Calculated properties

When an O atom (bonded to 2 In and 1 Ga; 3.79 Å from the defect) at an O vacancy (charge +2; the missing O was bonded to 3 Ga; nearest metals Ga at 1.8 Å, Ga at 2.1 Å, Ga at 2.8 Å, In at 3.1 Å and Ga at 3.5 Å) in a-InGaO (In:Ga = 1:2) is calculated with DFT (r2SCAN) (remark: such values missed their lab check; a learned potential made the glass), the quadrupole coupling C_Q of ¹⁷O is 4.45 MHz and the field-gradient asymmetry η is 0.82.
We ran B3LYP-D4/C-PCM on the third intermediate in the aqueous cleavage of the Si-N bond of Si(NH2)(OH)2-NH2 (a cluster model of silicon nitride) by HF with HCl (3 further explicit waters, etchant at 1 mol/L, its parts already together, associative path; at this point: adduct) and found that its Si-N distance (bond to the leaving group) is 1.931 Å, its Si-F distance (new bond) is 1.641 Å and its angle between the new bond and the bond to the leaving group is 88 degrees.